Simulation summary

DFT-r2SCAN predicts that AgFeCr4Se8 in F-43m has a valence band edge splitting ΔE_v between spin channels of 0.45 eV and an onset of opposite-spin states above the bottom of the conduction band of 0.96 eV.
r²SCAN+U gives TlCeCdBr₆ in #163 a valence band edge splitting ΔE_v between spin channels of 0.81 eV and an onset of opposite-spin states above the bottom of the conduction band of 0.54 eV.
r²SCAN+rVV10 gives Na₃La₃PaS₈ in #166 a valence band edge splitting ΔE_v between spin channels of 2.34 eV and an onset of opposite-spin states above the bottom of the conduction band of 0.08 eV.
DFT-r2SCAN gives Na3CrNp2S6 in C2/m a valence band edge splitting ΔE_v between spin channels of 2.00 eV and an onset of opposite-spin states above the bottom of the conduction band of 0.85 eV.
r²SCAN+rVV10 gives Tl₂Cu₂USe₄ in #12 a valence band edge splitting ΔE_v between spin channels of 0.43 eV and an onset of opposite-spin states above the bottom of the conduction band of 0.54 eV.
r²SCAN+U gives Cs₂LiNpI₆ in #166 a valence band edge splitting ΔE_v between spin channels of 0.60 eV and an onset of opposite-spin states above the bottom of the conduction band of 0.79 eV.
r²SCAN+U predicts that MgFe₁₁O₁₈ in #1 has a valence band edge splitting ΔE_v between spin channels of 0.13 eV and an onset of opposite-spin states above the bottom of the conduction band of 2.07 eV.
r²SCAN+U predicts that V6O7F5 in P1 has a valence band edge splitting ΔE_v between spin channels of 2.31 eV and an onset of opposite-spin states above the bottom of the conduction band of 1.63 eV.